* cubic CsPbBr3 (Pm-3m), +3% biaxial strain in the (111) plane, other dimensions held: DFT-PBEsol theoretical smallest direct gap 1.597 eV
* HfSiGe₂ (P-4m2): DFT-PBEsol (remark: without LO-TO splitting) highest-frequency Γ mode without LO–TO splitting 328 cm-1